DFT results

Crystal, Method, Result
Os(0001) surface under −1.5% strain at 25 °C and 10 Pa, our DFT code (PBE), lowest ΔE for place exchange with the second layer 0.00 eV; activation energy of the reaction between O and H atoms 1.68 eV; ΔE‡(OH + H) 0.77 eV; cleaning time (log10 of the value in seconds) 14.5
"Pt₃Sn overlayer on Ru/Pt(111) (−2% strain, 150 °C)", RPBE, lowest ΔE for place exchange with the second layer 0.78 eV
Pt₃Au on Ir(111), VASP (RPBE), lowest ΔE for place exchange with the second layer 0.79 eV; oxygen reduction reaction (ORR) overpotential 0.512 V; overpotential for H₂ evolution 0.03 V; electrochemical dissolution potential 1.33 V
Rh₃Au-covered osmium (0001) strained by +0.7% and held at 110 °C under 10000 Pa, RPBE, lowest ΔE for place exchange with the second layer 1.03 eV; activation energy of the reaction between O and H atoms 1.29 eV
Os on Ru(0001) at 100 Pa and 200 °C, our DFT code (PBE), lowest ΔE for place exchange with the second layer -0.23 eV; activation energy of the reaction between O and H atoms 1.56 eV; ΔE‡(OH + H) 0.84 eV; cleaning time (log10 of the value in seconds) 3.86
Pt/Ru(0001) surface (T = 90 °C), RPBE, lowest ΔE for place exchange with the second layer 0.93 eV
Pt on Rh(111) at 100 Pa and 160 °C, VASP (RPBE), lowest ΔE for place exchange with the second layer 0.28 eV; activation energy of the reaction between O and H atoms 0.99 eV; ΔE‡(OH + H) 0.56 eV; cleaning time (log10 of the value in seconds) 0.13
"Cu/Ru(0001), 220 °C, 100 Pa", RPBE, lowest ΔE for place exchange with the second layer 1.46 eV; activation energy of the reaction between O and H atoms 1.18 eV